{"formula": "F/a-HfO₂ at 6.7 F atoms nm⁻²", "case": "N atom (bonded to N and O) of intact adsorbed N2O, surface coverage 0.84 nm⁻²", "xc": "r²SCAN+rVV10", "remark": "one small patch, and a learned potential made the glass; the surface is metastable, as it has a lower form", "bond length N-N [Å]": 1.12, "bond length N-O [Å]": 1.19, "height above the adsorbate-free surface's top heavy atom [Å]": 0.4}